r²SCAN+rVV10 gives rhombohedral InF3(01-12) with a TiSi2(111) (Fddd) overlayer a shortest interatomic distance across the interface of 1.71 angstrom and an interfacial dipole shift of -0.486 eV.

r²SCAN+rVV10 predicts that cubic Mg3NF3(100) with a tetragonal LaOBr(001) overlayer has a work of separation of 0.403 J/m^2, a shortest interatomic distance across the interface of 2.78 angstrom and an interfacial dipole shift of -0.533 eV.

r²SCAN+rVV10 with HSE06 band edges gives rock-salt MgO(100) on top of delafossite CuCrO2(1-102) a valence-band edge of MgO above that of CuCrO2 of -1.94 eV and a conduction-band edge of MgO above that of CuCrO2 of 1.49 eV.

a dielectric-dependent hybrid with spin–orbit coupling predicts that the SrZrO3–SrZr0.25Sn0.75O3 heterointerface, (001) orientation, at the in-plane lattice constant of SrZrO3 has a valence-band edge of SrZrO3 above that of SrZr0.25Sn0.75O3 of 0.0424 eV, a calculated E_g(SrZrO3) of 5.93 eV and a calculated E_g(SrZr0.25Sn0.75O3) of 5.16 eV.

r²SCAN+rVV10 predicts that cubic Li3Sb(110) with a cubic BaMoO3(110) overlayer (remark: this method failed a lab check: work of separation) has a work of separation of 1.34 J/m^2.

r²SCAN+rVV10 gives trigonal Mg4Ta2O9(0001) with a hexagonal Co(0001) overlayer a shortest interatomic distance across the interface of 2.80 angstrom and an interfacial dipole shift of 1.12 eV.

HSE06 with r²SCAN's spin-orbit shift predicts that Mo0.25W0.75Te2 on WSeS has a calculated E_g(WSeS) of 1.90 eV and a calculated E_g(Mo0.25W0.75Te2) of 1.22 eV.

r²SCAN+rVV10 predicts that perovskite YScO3(100) with a cubic PbSe(110) overlayer has a work of separation of 0.730 J/m^2, a shortest interatomic distance across the interface of 2.33 angstrom and an interfacial dipole shift of 0.299 eV.

r²SCAN+rVV10 gives monoclinic ZrSe3(001) with a β-Ta2N(10-10) overlayer a shortest interatomic distance across the interface of 2.51 angstrom and an interfacial dipole shift of -0.570 eV.

r²SCAN+rVV10 predicts that monolayer PtSe2 on a W(111) electrode (remark: the sheet didn't stay whole) has an unrelaxed work of separation W_sep of 3.75 J/m^2, a height of the monolayer above the substrate surface of 1.71 angstrom, a contact work function of 4.22 eV and a change in vacuum level upon adsorption of the 2D material of 0.917 eV.

a dielectric-dependent hybrid with spin–orbit coupling gives the β-Ga2O3–β-AlGaO3 heterointerface, (001) orientation, at the in-plane lattice constant of β-Ga2O3 a conduction-band edge of β-AlGaO3 above that of β-Ga2O3 of 0.863 eV, a calculated E_g(β-Ga2O3) of 5.04 eV and a calculated E_g(β-AlGaO3) of 6.04 eV.

r²SCAN+rVV10 predicts that L21 Co2FeAl(110) with a cubic ScAl3(110) overlayer has a work of separation of 3.77 J/m^2, a shortest interatomic distance across the interface of 2.36 angstrom and a contact potential difference Φ(ScAl3) − Φ(Co2FeAl) of -0.749 eV.

r²SCAN+rVV10 gives the interface between Al3Sc(111) and Al-terminated Nb2AlC(0001) a work of separation of 2.59 J/m^2, a work of adhesion (capped at twice the metal surface energy) of 2.59 J/m^2, a contact angle θ of 43.6 deg and an interfacial spacing d of 2.40 angstrom.

r²SCAN+rVV10 predicts that F-43m ZnS(110) on I-4 ZnAl2Se4(001), fit 4 has a work of separation of 0.216 J/m^2, a shortest interatomic distance across the interface of 2.21 angstrom and an interfacial dipole shift of -0.900 eV.

r²SCAN+rVV10 gives cubic Ge(111) with an orthorhombic YF3(101) overlayer a work of separation of 0.610 J/m^2, a shortest interatomic distance across the interface of 1.89 angstrom and an interfacial dipole shift of -0.687 eV.

HSE06 with spin–orbit coupling gives the InGaAs (In fraction 0.75)–AlSb heterointerface, (110) orientation, at the in-plane lattice constant of GaSb a conduction-band edge of AlSb above that of In0.75Ga0.25As of 1.48 eV, a valence-band edge of In0.75Ga0.25As above that of AlSb of -0.166 eV, a calculated E_g(In0.75Ga0.25As) of 0.117 eV and a calculated E_g(AlSb) of 1.43 eV.